DFT results

formula	case	method	remark	¹⁷O A-tensor eigenvalue of smallest magnitude [MHz]	intermediate-magnitude principal value of the ¹⁷O hyperfine tensor [MHz]	largest-magnitude principal value of the ¹⁷O hyperfine tensor [MHz]	core spin-polarisation contribution to A_iso(¹⁷O) [MHz]
ferroelectric orthorhombic hafnium(IV) oxide	Y_{Hf}-F_{O}, charge +1, spin 1/2, on the O site with 3 Hf at a mean 2.10 Å, about C1 symmetry, nucleus: O with 3 Hf at 2.04 to 2.28 Å, 2.39 Å from the atom with the most spin	HSE06	the electron may be partly the host's own	6.36	7.12	-116	35.2